Relaxed structures from a DFT study of these cases:
- MoCl5 adsorbed on a full inhibitor layer of pinacolborane (bound by HBpin + H* → BC6H12O2* + H2; 2.7 per nm²) on amorphous Al2O3 with 7.2 OH per nm²
- the reaction MoCl5 → MoCl4* + Cl* at a full inhibitor layer of pinacolborane (bound by HBpin + H* → BC6H12O2* + H2; 2.7 per nm²) on amorphous Al2O3 with 7.2 OH per nm²
- the reaction O-H* + MoCl5 → O-MoCl4* + HCl at a full inhibitor layer of pinacolborane (bound by HBpin + H* → BC6H12O2* + H2; 2.7 per nm²) on amorphous Al2O3 with 7.2 OH per nm²
- the reaction O-[C6H12BO2]* + MoCl5 → O-MoCl4* + [C6H12BO2]Cl at a full inhibitor layer of pinacolborane (bound by HBpin + H* → BC6H12O2* + H2; 2.7 per nm²) on amorphous Al2O3 with 7.2 OH per nm²
- MoCl5 adsorbed on a full inhibitor layer of pinacolborane (bound by HBpin + H* → BC6H12O2* + H2; 2.7 per nm²), less one molecule per cell, on amorphous Al2O3 with 7.2 OH per nm²
- the reaction MoCl5 → MoCl4* + Cl* at a full inhibitor layer of pinacolborane (bound by HBpin + H* → BC6H12O2* + H2; 2.7 per nm²), less one molecule per cell, on amorphous Al2O3 with 7.2 OH per nm²
- the reaction O-[C6H12BO2]* + MoCl5 → O-MoCl4* + [C6H12BO2]Cl at a full inhibitor layer of pinacolborane (bound by HBpin + H* → BC6H12O2* + H2; 2.7 per nm²), less one molecule per cell, on amorphous Al2O3 with 7.2 OH per nm²
- the reaction O-H* + MoCl5 → O-MoCl4* + HCl at a full inhibitor layer of pinacolborane (bound by HBpin + H* → BC6H12O2* + H2; 2.7 per nm²), less one molecule per cell, on amorphous Al2O3 with 7.2 OH per nm²

They can include metastable forms and reference structures, such as a clean host or a free molecule. Learned potentials proposed many of the starting structures, and made any amorphous part.

A slab (Al36B3C18Cl5H47MoO67, net moment 1 μB), relaxed in r2SCAN+rVV10 with the first 52 atoms held:
177
Lattice="10.3634 0 0 -0.0736 10.699 0 0 0 32.5" pbc="T T F"
H 0.559 4.656 6
H 9.607 0.713 6.199
H 5.632 10.403 6.731
O 0.467 5.129 6.829
O 9.748 10.666 6.761
H 9.216 6.821 7.071
O 5.081 10.394 7.52
H 5.85 3.325 7.611
H 1.074 0.032 7.696
O 8.667 6.339 7.703
O 9.895 2.857 7.856
O 7.309 9.059 7.923
O 7.394 1.112 8.008
O 5.21 2.731 8.013
O 2.407 3.369 8.13
Al 9.449 4.684 8.081
Al 1.776 5.05 8.104
O 2.843 6.349 8.106
Al 8.641 10.293 8.097
O 1.708 0.529 8.281
Al 1.059 2.227 8.485
Al 5.694 1.061 8.626
O 7.882 4.029 8.639
O 9.609 8.793 8.656
Al 8.473 2.212 8.85
Al 5.698 9.097 8.78
Al 8.071 7.672 8.858
O 3.776 9.044 9.201
Al 3.864 3.176 9.336
O 0.419 4.942 9.326
O 9.387 0.712 9.424
Al 3.141 7.388 9.432
O 4.031 1.361 9.509
O 6.329 7.542 9.528
Al 2.936 10.63 9.5
O 5.972 10.427 9.972
Al 6.879 4.149 10.114
O 0.801 2.328 10.245
O 5.134 4.168 10.174
Al 10.305 8.272 10.16
O 1.593 7.613 10.329
O 9.011 7.104 10.36
O 7.605 2.534 10.503
O 2.728 4.054 10.619
Al 0.226 0.58 10.739
O 4.096 6.629 10.674
Al 0.954 4.024 10.781
O 1.936 10.629 10.955
O 7.274 5.504 11.122
Al 5.875 6.843 11.183
O 9.971 9.604 11.252
Al 4.009 4.947 11.604
Al 8.89 5.915 11.695
Al 5.927 10.145 11.663
O 10.032 4.511 11.94
Al 8.079 1.823 12.066
Al 2.011 7.276 12.08
O 9.8 1.336 12.231
O 6.368 8.427 12.165
O 7.019 0.535 12.513
O 2.481 5.656 12.564
O 5.222 5.984 12.632
O 0.266 7.428 12.629
O 4.409 10.504 12.561
O 4.567 3.544 12.724
Al 2.546 10.365 12.685
Al 10.08 9.128 12.896
O 2.732 8.526 13.1
O 7.739 3.126 13.211
O 2.329 1.393 13.344
O 8.598 5.923 13.496
O 0.882 10.202 13.54
Al 0.426 1.182 13.743
Al 3.519 2.585 13.774
Al 6.059 3.32 13.758
Al 9.525 4.295 13.806
Al 7.038 8.421 13.83
O 8.786 8.648 13.963
Al 5.211 0.153 14.165
Al 2.251 5.341 14.3
Al 5.13 6.119 14.345
Al 9.967 6.947 14.317
O 0.241 2.871 14.418
O 5.091 1.884 14.452
O 0.524 5.428 14.486
H 1.162 3.245 14.684
O 2.639 3.727 14.725
O 6.553 9.926 14.694
O 6.022 4.676 14.9
O 3.478 6.567 14.905
O 6.503 7.111 14.855
O 9.452 0.832 14.992
Al 2.777 8.288 15.02
O 3.823 9.885 15.046
O 0.935 7.986 15.121
O 8.615 4.097 15.428
Al 7.552 5.582 15.424
Al 8.012 10.553 15.509
Al 9.106 2.443 15.904
O 8.986 6.768 15.85
H 0.749 8.237 16.036
H 3.82 10.117 15.99
H 8.618 8.388 16.231
O 7.507 1.406 16.255
H 3.124 2.017 16.253
H 9.471 6.392 16.596
H 3.861 4.007 16.736
O 8.277 9.207 16.67
O 2.664 8.536 16.832
B 6.36 1.725 16.937
H 2.679 0.501 17.093
O 5.359 0.822 17.192
C 3.033 1.528 17.219
O 9.969 2.478 17.389
O 6.164 2.971 17.398
Cl 5.52 8.459 17.636
H 2.262 2.048 17.784
C 4.093 4.088 17.796
Cl 7.22 5.874 17.797
C 4.339 1.525 17.993
H 4.586 5.04 17.973
B 2.648 8.095 18.095
C 4.979 2.953 18.238
H 3.152 4.081 18.342
O 3.15 6.873 18.515
Mo 7.559 8.385 18.488
Cl 9.773 7.834 18.601
B 9.943 2.529 18.72
H 3.606 10.478 19.01
O 2.138 8.821 19.177
Cl 7.597 10.518 19.195
C 4.123 0.737 19.259
H 0.813 6.097 19.372
O 8.795 2.5 19.505
O 0.728 2.587 19.507
C 5.509 3.126 19.652
H 6.007 4.093 19.72
H 1.907 4.75 19.655
H 5.045 0.575 19.814
H 3.408 1.264 19.895
H 6.249 2.359 19.867
C 2.825 6.688 19.91
C 1.638 5.749 19.988
H 10.127 0.213 20.242
H 4.104 5.029 20.326
H 4.715 3.076 20.398
C 2.494 8.134 20.406
H 4.557 8.841 20.357
H 9.678 4.799 20.454
H 4.921 6.585 20.456
C 3.988 6.057 20.644
Cl 7.218 7.64 20.617
H 1.444 0.425 20.708
C 0.315 2.231 20.851
C 9.2 2.728 20.878
C 0.423 0.718 20.951
H 8.017 4.506 20.956
H 1.287 5.678 21.014
H 0.412 7.832 20.992
C 3.697 8.837 21.025
C 9.055 4.222 21.135
H 3.434 9.869 21.254
C 1.353 8.184 21.409
H 8.266 0.897 21.596
H 2.258 2.536 21.704
H 3.797 6.055 21.72
C 8.315 1.956 21.84
H 7.303 2.362 21.828
H 1.216 9.2 21.767
C 1.23 2.861 21.88
H 1.205 3.945 21.855
H 0.183 0.37 21.957
H 3.987 8.349 21.955
H 9.311 4.484 22.163
H 1.604 7.561 22.271
H 8.703 2.06 22.856
H 0.943 2.53 22.881

A slab (Al36B3C18H47O67), relaxed in r2SCAN+rVV10 with the first 52 atoms held:
171
Lattice="10.3634 0 0 -0.0736 10.699 0 0 0 30" pbc="T T F"
H 0.559 4.656 6
H 9.607 0.713 6.199
H 5.632 10.403 6.731
O 0.467 5.129 6.829
O 9.748 10.666 6.761
H 9.216 6.821 7.071
O 5.081 10.394 7.52
H 5.85 3.325 7.611
H 1.074 0.032 7.696
O 8.667 6.339 7.703
O 9.895 2.857 7.856
O 7.309 9.059 7.923
O 7.394 1.112 8.008
O 5.21 2.731 8.013
O 2.407 3.369 8.13
Al 9.449 4.684 8.081
Al 1.776 5.05 8.104
O 2.843 6.349 8.106
Al 8.641 10.293 8.097
O 1.708 0.529 8.281
Al 1.059 2.227 8.485
Al 5.694 1.061 8.626
O 7.882 4.029 8.639
O 9.609 8.793 8.656
Al 8.473 2.212 8.85
Al 5.698 9.097 8.78
Al 8.071 7.672 8.858
O 3.776 9.044 9.201
Al 3.864 3.176 9.336
O 0.419 4.942 9.326
O 9.387 0.712 9.424
Al 3.141 7.388 9.432
O 4.031 1.361 9.509
O 6.329 7.542 9.528
Al 2.936 10.63 9.5
O 5.972 10.427 9.972
Al 6.879 4.149 10.114
O 0.801 2.328 10.245
O 5.134 4.168 10.174
Al 10.305 8.272 10.16
O 1.593 7.613 10.329
O 9.011 7.104 10.36
O 7.605 2.534 10.503
O 2.728 4.054 10.619
Al 0.226 0.58 10.739
O 4.096 6.629 10.674
Al 0.954 4.024 10.781
O 1.936 10.629 10.955
O 7.274 5.504 11.122
Al 5.875 6.843 11.183
O 9.971 9.604 11.252
Al 4.009 4.947 11.604
Al 8.894 5.933 11.696
Al 5.898 10.119 11.652
O 10.062 4.547 11.957
Al 8.024 1.809 12.081
Al 1.982 7.265 12.09
O 9.759 1.34 12.202
O 6.384 8.437 12.195
O 4.398 10.505 12.536
O 6.932 0.528 12.563
O 2.474 5.648 12.574
O 5.228 5.97 12.622
O 4.505 3.562 12.736
O 0.252 7.414 12.654
Al 2.55 10.377 12.688
Al 10.088 9.118 12.9
O 2.711 8.526 13.093
O 7.627 3.119 13.161
O 2.309 1.409 13.319
O 8.611 5.924 13.504
O 0.869 10.222 13.536
Al 0.406 1.21 13.699
Al 6.001 3.32 13.737
Al 3.494 2.577 13.795
Al 9.693 4.366 13.808
Al 7.069 8.486 13.881
O 8.823 8.602 13.995
Al 5.326 0.192 14.103
Al 2.273 5.351 14.319
Al 5.116 6.138 14.328
O 5.068 1.9 14.439
O 0.312 2.916 14.355
O 0.554 5.524 14.546
Al 9.936 7.042 14.457
H 1.263 3.248 14.67
O 2.63 3.725 14.772
O 6.501 7.113 14.798
O 6.642 9.969 14.79
O 9.398 0.931 14.891
O 6.023 4.688 14.888
O 3.481 6.575 14.886
Al 2.81 8.318 14.986
O 3.902 9.906 14.966
Al 7.613 5.587 15.06
O 0.93 8.063 15.198
O 8.641 4.11 15.319
Al 8.074 10.635 15.649
Al 9.135 2.491 15.817
O 8.846 6.653 15.942
H 3.961 10.083 15.919
H 0.629 8.583 15.958
O 7.563 1.565 16.327
H 9.348 6.184 16.615
H 4.279 3.541 16.747
H 2.896 1.715 16.833
O 2.902 8.53 16.757
O 8.678 9.638 16.909
O 5.406 0.858 17.038
B 6.478 1.714 17.142
O 10.12 2.579 17.233
H 2.789 0.058 17.494
C 3.074 1.089 17.708
H 8.914 10.106 17.715
C 4.218 3.697 17.824
H 4.661 4.668 18.047
B 2.731 8.019 17.969
O 6.351 2.674 18.095
H 3.164 3.732 18.101
C 4.518 1.163 18.158
O 3.088 6.738 18.372
H 2.42 1.451 18.505
B 10.01 2.299 18.525
C 4.97 2.609 18.564
H 4.594 9.827 18.738
O 2.181 8.752 19.024
O 8.969 1.572 19.096
H 0.426 6.71 19.14
C 4.825 0.101 19.2
H 5.867 0.165 19.52
O 0.575 2.697 19.479
H 1.736 4.982 19.779
C 3.033 6.721 19.818
H 5.133 6.335 19.864
H 0.343 10.494 19.888
C 0.562 7.315 20.04
H 4.746 8.048 20.037
H 10.237 8.154 19.992
H 4.168 0.178 20.067
C 4.97 2.816 20.062
C 1.993 7.838 20.123
H 9.04 9.926 20.08
H 3.401 4.652 20.222
H 5.343 3.813 20.304
C 2.595 5.366 20.324
C 4.437 7.041 20.32
C 9.321 1.301 20.469
H 3.956 2.715 20.454
C 9.803 10.59 20.493
H 5.601 2.085 20.556
H 8.96 4.034 20.631
C 0.023 2.408 20.779
H 0.302 6.704 20.906
H 7.399 0.574 21.086
H 7.576 2.328 21.23
H 1.703 1.129 21.259
C 8.089 1.378 21.347
C 9.754 3.694 21.299
H 0.156 4.467 21.34
H 2.343 5.435 21.387
H 4.509 6.944 21.405
C 2.244 8.547 21.441
H 3.211 9.046 21.441
H 10.014 10.26 21.512
H 1.473 9.291 21.627
C 1.147 1.959 21.695
H 1.837 2.789 21.857
H 9.339 3.565 22.299
H 2.224 7.829 22.264
H 8.365 1.254 22.397
H 0.756 1.649 22.667

A slab (Al36B3C18Cl5H47MoO67, net moment 1 μB), relaxed in r2SCAN+rVV10 with the first 52 atoms held:
177
Lattice="10.3634 0 0 -0.0736 10.699 0 0 0 32.5" pbc="T T F"
H 0.559 4.656 6
H 9.607 0.713 6.199
H 5.632 10.403 6.731
O 0.467 5.129 6.829
O 9.748 10.666 6.761
H 9.216 6.821 7.071
O 5.081 10.394 7.52
H 5.85 3.325 7.611
H 1.074 0.032 7.696
O 8.667 6.339 7.703
O 9.895 2.857 7.856
O 7.309 9.059 7.923
O 7.394 1.112 8.008
O 5.21 2.731 8.013
O 2.407 3.369 8.13
Al 9.449 4.684 8.081
Al 1.776 5.05 8.104
O 2.843 6.349 8.106
Al 8.641 10.293 8.097
O 1.708 0.529 8.281
Al 1.059 2.227 8.485
Al 5.694 1.061 8.626
O 7.882 4.029 8.639
O 9.609 8.793 8.656
Al 8.473 2.212 8.85
Al 5.698 9.097 8.78
Al 8.071 7.672 8.858
O 3.776 9.044 9.201
Al 3.864 3.176 9.336
O 0.419 4.942 9.326
O 9.387 0.712 9.424
Al 3.141 7.388 9.432
O 4.031 1.361 9.509
O 6.329 7.542 9.528
Al 2.936 10.63 9.5
O 5.972 10.427 9.972
Al 6.879 4.149 10.114
O 0.801 2.328 10.245
O 5.134 4.168 10.174
Al 10.305 8.272 10.16
O 1.593 7.613 10.329
O 9.011 7.104 10.36
O 7.605 2.534 10.503
O 2.728 4.054 10.619
Al 0.226 0.58 10.739
O 4.096 6.629 10.674
Al 0.954 4.024 10.781
O 1.936 10.629 10.955
O 7.274 5.504 11.122
Al 5.875 6.843 11.183
O 9.971 9.604 11.252
Al 4.009 4.947 11.604
Al 8.873 5.942 11.718
Al 5.95 10.145 11.681
O 10.038 4.556 11.945
Al 8.105 1.8 12.042
Al 1.983 7.281 12.116
O 6.361 8.403 12.14
O 9.834 1.358 12.201
O 7.176 0.422 12.498
O 2.467 5.652 12.575
O 5.226 5.959 12.615
O 4.429 10.481 12.602
O 4.553 3.534 12.702
O 0.227 7.488 12.731
Al 2.551 10.327 12.684
Al 10.029 9.186 12.907
O 2.753 8.498 13.137
O 7.695 3.074 13.17
O 2.351 1.375 13.304
O 0.893 10.198 13.528
O 8.63 5.981 13.56
Al 0.489 1.207 13.683
Al 3.52 2.57 13.746
Al 6.046 3.263 13.718
Al 9.668 4.333 13.79
Al 6.973 8.414 13.808
O 8.672 8.944 13.988
Al 5.084 0.112 14.273
O 0.333 2.898 14.331
Al 2.293 5.32 14.329
Al 5.147 6.054 14.324
O 5.058 1.859 14.416
O 0.568 5.463 14.477
Al 10.049 6.977 14.463
H 1.27 3.242 14.642
O 2.661 3.694 14.733
O 6.422 9.862 14.7
O 6.504 7.065 14.798
O 9.503 0.873 14.872
O 6.058 4.621 14.851
O 3.524 6.51 14.898
Al 2.847 8.224 15.097
O 3.668 9.93 15.12
Al 8.035 10.522 15.135
O 8.692 4.095 15.32
Al 7.614 5.551 15.252
O 1.015 7.989 15.252
Al 9.034 2.405 15.76
O 7.451 1.42 15.921
O 8.894 6.927 15.924
H 3.707 10.098 16.079
H 0.858 8.063 16.215
H 4.061 3.668 16.693
O 8.58 9.643 16.65
B 6.43 1.692 16.791
H 9.492 9.929 16.823
O 3.037 8.305 16.902
O 5.353 0.873 17.002
H 2.869 1.814 17.08
O 9.816 2.425 17.307
H 0.294 3.994 17.264
Cl 1.005 5.083 17.447
O 6.451 2.827 17.522
Mo 8.369 7.783 17.535
Cl 7.309 5.596 17.592
Cl 6.25 8.583 17.593
C 4.304 3.902 17.729
H 4.752 4.892 17.77
H 2.886 0.248 17.954
C 3.181 1.299 17.991
Cl 0.164 8.477 18.138
C 4.678 1.402 18.205
B 3.088 7.95 18.197
C 5.232 2.87 18.322
H 3.368 3.951 18.284
B 9.756 2.207 18.634
O 3.129 6.665 18.703
H 2.64 1.758 18.823
H 4.746 10.209 19.136
O 3.085 8.882 19.239
C 5.137 0.523 19.342
O 8.882 1.347 19.278
H 6.224 0.548 19.443
O 0.249 2.844 19.511
C 5.686 3.225 19.721
H 6.046 4.251 19.733
Cl 8.252 7.415 19.832
H 6.504 2.572 20.006
H 0.777 0.158 20.081
H 1.319 5.335 20.093
C 2.956 6.71 20.143
H 0.788 7.01 20.084
H 5.461 7.996 20.113
H 4.681 0.832 20.285
H 4.881 3.129 20.448
H 8.342 3.808 20.509
H 3.534 4.695 20.485
H 4.902 5.816 20.463
C 1.524 6.326 20.495
C 3.322 8.192 20.492
H 9.658 9.853 20.451
C 10.277 0.052 20.741
C 9.35 1.248 20.659
C 10.11 2.6 20.846
C 3.87 5.688 20.777
C 4.787 8.346 20.894
H 9.739 4.693 21.118
H 5.012 9.389 21.103
C 9.185 3.758 21.199
H 1.395 8.747 21.305
H 7.687 0.09 21.359
H 1.674 1.829 21.466
H 7.444 1.834 21.54
C 8.178 1.035 21.596
H 1.402 6.298 21.58
C 2.448 8.813 21.562
H 2.713 9.866 21.679
C 0.924 2.545 21.801
H 4.99 7.777 21.802
H 0.2 10.616 21.761
H 1.389 3.531 21.858
H 3.821 5.754 21.867
H 8.802 3.667 22.217
H 2.608 8.314 22.52
H 8.539 0.976 22.625
H 0.595 2.265 22.804

A slab (Al36B3C18Cl4H46MoO67, net moment 1 μB), relaxed in r2SCAN+rVV10 with the first 52 atoms held:
175
Lattice="10.3634 0 0 -0.0736 10.699 0 0 0 32.5" pbc="T T F"
H 0.559 4.656 6
H 9.607 0.713 6.199
H 5.632 10.403 6.731
O 0.467 5.129 6.829
O 9.748 10.666 6.761
H 9.216 6.821 7.071
O 5.081 10.394 7.52
H 5.85 3.325 7.611
H 1.074 0.032 7.696
O 8.667 6.339 7.703
O 9.895 2.857 7.856
O 7.309 9.059 7.923
O 7.394 1.112 8.008
O 5.21 2.731 8.013
O 2.407 3.369 8.13
Al 9.449 4.684 8.081
Al 1.776 5.05 8.104
O 2.843 6.349 8.106
Al 8.641 10.293 8.097
O 1.708 0.529 8.281
Al 1.059 2.227 8.485
Al 5.694 1.061 8.626
O 7.882 4.029 8.639
O 9.609 8.793 8.656
Al 8.473 2.212 8.85
Al 5.698 9.097 8.78
Al 8.071 7.672 8.858
O 3.776 9.044 9.201
Al 3.864 3.176 9.336
O 0.419 4.942 9.326
O 9.387 0.712 9.424
Al 3.141 7.388 9.432
O 4.031 1.361 9.509
O 6.329 7.542 9.528
Al 2.936 10.63 9.5
O 5.972 10.427 9.972
Al 6.879 4.149 10.114
O 0.801 2.328 10.245
O 5.134 4.168 10.174
Al 10.305 8.272 10.16
O 1.593 7.613 10.329
O 9.011 7.104 10.36
O 7.605 2.534 10.503
O 2.728 4.054 10.619
Al 0.226 0.58 10.739
O 4.096 6.629 10.674
Al 0.954 4.024 10.781
O 1.936 10.629 10.955
O 7.274 5.504 11.122
Al 5.875 6.843 11.183
O 9.971 9.604 11.252
Al 4.009 4.947 11.604
Al 8.877 5.941 11.723
Al 5.949 10.149 11.682
Al 8.102 1.807 12.046
O 10.055 4.566 11.965
Al 1.972 7.278 12.107
O 6.355 8.404 12.139
O 9.834 1.372 12.19
O 7.184 0.419 12.497
O 2.449 5.649 12.57
O 5.224 5.957 12.614
O 4.426 10.489 12.601
O 4.543 3.541 12.715
O 0.218 7.476 12.726
Al 2.548 10.339 12.677
Al 10.03 9.184 12.911
O 2.744 8.501 13.117
O 7.675 3.078 13.167
O 2.346 1.388 13.301
O 0.892 10.209 13.514
O 8.645 5.972 13.574
Al 0.482 1.217 13.672
Al 6.037 3.26 13.731
Al 3.511 2.578 13.76
Al 9.688 4.349 13.819
Al 6.969 8.419 13.807
O 8.669 8.939 13.99
Al 5.068 0.116 14.278
O 0.342 2.906 14.334
Al 2.297 5.322 14.318
Al 5.148 6.054 14.322
O 5.044 1.86 14.43
Al 10.034 6.987 14.469
O 0.581 5.479 14.568
H 1.272 3.241 14.665
O 6.41 9.87 14.686
O 9.478 0.888 14.831
O 2.665 3.706 14.757
O 6.512 7.058 14.784
O 6.051 4.619 14.868
O 3.52 6.517 14.878
Al 2.818 8.23 15.049
O 3.648 9.931 15.108
Al 8.011 10.557 15.114
O 0.98 8.038 15.205
O 8.696 4.092 15.331
Al 7.611 5.539 15.267
Al 9.08 2.41 15.782
O 7.457 1.451 15.947
O 8.88 6.938 15.936
H 3.677 10.078 16.071
H 0.808 8.2 16.155
H 4.251 3.468 16.637
O 8.469 9.702 16.666
O 2.979 8.289 16.844
B 6.471 1.646 16.873
O 5.386 0.817 17.024
H 9.309 10.085 16.969
H 2.884 1.638 17.143
O 9.922 2.294 17.267
Mo 8.309 7.826 17.508
Cl 6.147 8.504 17.498
Cl 7.333 5.574 17.627
O 6.504 2.706 17.717
C 4.338 3.735 17.689
H 4.767 4.735 17.752
H 2.929 0.077 18.024
C 3.212 1.133 18.054
H 3.335 3.777 18.108
B 2.921 7.806 18.092
Cl 0.111 8.554 18.052
C 4.708 1.262 18.258
C 5.219 2.736 18.413
O 2.628 6.506 18.473
B 9.892 2.108 18.585
H 2.674 1.592 18.888
O 9.15 1.112 19.215
O 3.144 8.614 19.206
H 4.806 10.041 19.167
C 5.195 0.358 19.373
H 6.283 0.394 19.457
O 0.258 2.863 19.493
H 0.536 5.711 19.742
H 5.222 6.987 19.667
C 5.522 3.113 19.845
Cl 8.168 7.578 19.809
H 5.906 4.133 19.885
C 2.522 6.469 19.927
H 1.132 0.224 20.133
H 2.554 4.338 20.098
H 4.154 5.096 20.054
H 6.284 2.451 20.244
H 0.569 7.424 20.175
H 4.753 0.652 20.327
C 1.056 6.469 20.33
H 8.216 3.5 20.358
C 3.146 5.193 20.428
C 3.306 7.752 20.355
H 4.634 3.044 20.472
C 4.798 7.495 20.533
H 10.139 9.766 20.501
C 9.555 1.097 20.61
H 5.318 8.447 20.645
C 0.268 0.036 20.773
C 10.104 2.547 20.809
C 9.006 3.559 21.107
H 9.428 4.563 21.07
H 7.959 10.425 21.239
H 7.534 1.42 21.343
H 0.96 6.211 21.388
H 4.995 6.893 21.422
C 8.368 0.737 21.482
H 1.732 2.087 21.529
H 3.177 5.189 21.521
H 1.713 8.715 21.463
C 2.758 8.447 21.585
C 0.855 2.658 21.831
H 3.33 9.358 21.773
H 0.533 10.682 21.809
H 1.145 3.702 21.947
H 8.569 3.403 22.096
H 8.656 0.754 22.535
H 2.854 7.8 22.46
H 0.516 2.291 22.803

A slab (Al36B3C18Cl5H47MoO67, net moment 1 μB), relaxed in r2SCAN+rVV10 with the first 52 atoms held:
177
Lattice="10.3634 0 0 -0.0736 10.699 0 0 0 32.5" pbc="T T F"
H 0.559 4.656 6
H 9.607 0.713 6.199
H 5.632 10.403 6.731
O 0.467 5.129 6.829
O 9.748 10.666 6.761
H 9.216 6.821 7.071
O 5.081 10.394 7.52
H 5.85 3.325 7.611
H 1.074 0.032 7.696
O 8.667 6.339 7.703
O 9.895 2.857 7.856
O 7.309 9.059 7.923
O 7.394 1.112 8.008
O 5.21 2.731 8.013
O 2.407 3.369 8.13
Al 9.449 4.684 8.081
Al 1.776 5.05 8.104
O 2.843 6.349 8.106
Al 8.641 10.293 8.097
O 1.708 0.529 8.281
Al 1.059 2.227 8.485
Al 5.694 1.061 8.626
O 7.882 4.029 8.639
O 9.609 8.793 8.656
Al 8.473 2.212 8.85
Al 5.698 9.097 8.78
Al 8.071 7.672 8.858
O 3.776 9.044 9.201
Al 3.864 3.176 9.336
O 0.419 4.942 9.326
O 9.387 0.712 9.424
Al 3.141 7.388 9.432
O 4.031 1.361 9.509
O 6.329 7.542 9.528
Al 2.936 10.63 9.5
O 5.972 10.427 9.972
Al 6.879 4.149 10.114
O 0.801 2.328 10.245
O 5.134 4.168 10.174
Al 10.305 8.272 10.16
O 1.593 7.613 10.329
O 9.011 7.104 10.36
O 7.605 2.534 10.503
O 2.728 4.054 10.619
Al 0.226 0.58 10.739
O 4.096 6.629 10.674
Al 0.954 4.024 10.781
O 1.936 10.629 10.955
O 7.274 5.504 11.122
Al 5.875 6.843 11.183
O 9.971 9.604 11.252
Al 4.009 4.947 11.604
Al 8.878 5.926 11.701
Al 5.916 10.153 11.69
O 10.043 4.554 11.928
Al 8.097 1.787 12.042
Al 1.969 7.293 12.11
O 9.819 1.324 12.22
O 6.343 8.41 12.155
O 7.145 0.434 12.472
O 2.459 5.662 12.54
O 5.224 5.957 12.619
O 4.59 3.532 12.663
O 0.22 7.489 12.743
Al 2.535 10.314 12.704
O 4.418 10.471 12.666
Al 10.016 9.191 12.91
O 7.725 3.073 13.184
O 2.709 8.495 13.155
O 2.364 1.339 13.333
O 8.635 5.927 13.522
O 0.853 10.206 13.583
Al 0.451 1.214 13.726
Al 3.553 2.544 13.675
Al 6.066 3.286 13.7
Al 9.663 4.295 13.777
Al 6.969 8.472 13.824
O 8.672 8.971 13.988
O 0.397 2.927 14.203
Al 2.3 5.305 14.267
Al 5.16 6.07 14.325
Al 5.096 0.105 14.355
O 5.089 1.874 14.379
H 1.316 3.253 14.513
O 0.586 5.436 14.494
Al 10.073 6.952 14.458
O 2.726 3.702 14.653
O 6.475 9.907 14.75
O 6.496 7.103 14.807
O 6.107 4.651 14.856
O 3.523 6.469 14.892
O 9.45 1.006 15.004
Al 7.67 5.635 15.165
Al 2.835 8.144 15.158
O 3.783 9.713 15.179
O 8.678 4.093 15.335
O 1.009 7.965 15.313
Al 8.124 10.439 15.301
O 8.915 6.844 15.825
Al 8.791 2.435 15.896
H 2.785 2.064 16.096
H 3.996 9.803 16.123
O 7.357 1.34 16.16
H 8.686 7.683 16.289
H 0.88 7.911 16.274
H 4.354 3.617 16.358
H 2.331 0.407 16.59
O 5.097 0.692 16.724
O 8.581 9.447 16.653
C 2.723 1.368 16.926
B 6.22 1.479 16.902
O 2.964 8.068 16.996
H 9.197 9.795 17.302
C 4.174 3.751 17.419
C 4.044 1.195 17.649
H 2 1.777 17.633
H 3.108 3.929 17.561
O 9.186 2.727 17.659
H 4.735 4.629 17.742
Cl 0.505 5.191 17.679
O 6.079 2.429 17.848
Cl 7.466 5.388 17.916
C 4.665 2.537 18.18
B 3.284 7.718 18.253
H 3.434 9.933 18.252
H 8.345 8.559 18.6
C 3.889 0.142 18.711
O 4.591 7.604 18.735
Mo 9.143 4.089 18.805
H 7.891 0.497 18.93
H 9.928 7.794 18.893
H 3.486 5.061 19.227
H 4.764 10.619 19.186
O 2.369 7.479 19.291
C 9.07 8.286 19.358
H 6.867 9.79 19.389
O 10.269 10.464 19.375
H 3.165 0.453 19.465
C 4.532 2.673 19.677
C 7.367 10.676 19.777
Cl 0.793 2.361 19.888
H 3.482 2.716 19.959
H 5.02 3.582 20.007
H 5.634 5.527 19.97
H 8.614 7.551 20.02
B 10.176 0.889 20.114
H 1.957 5.055 20.102
H 6.709 0.646 20.224
H 4.997 1.838 20.195
C 3.004 5.338 20.154
C 4.531 7.379 20.17
C 9.535 9.441 20.199
Cl 7.629 3.311 20.355
C 3.098 6.825 20.375
H 6.608 6.912 20.429
C 5.639 6.431 20.571
H 5.593 9.194 20.594
Cl 9.917 5.291 20.677
H 1.025 8.591 20.655
H 3.842 9.351 20.769
C 8.425 10.318 20.806
C 4.693 8.691 20.921
H 3.473 4.802 20.978
O 9.243 0.86 21.083
C 0.178 8.969 21.216
H 5.55 6.154 21.624
C 2.556 7.103 21.769
H 10.136 8.158 21.819
H 1.575 6.649 21.89
H 0.504 9.774 21.879
H 2.495 8.155 22.027
H 4.791 8.499 21.991
H 7.446 8.8 21.97
C 7.858 9.801 22.106
H 3.23 6.622 22.482
H 7.06 10.457 22.454
H 8.631 9.758 22.872
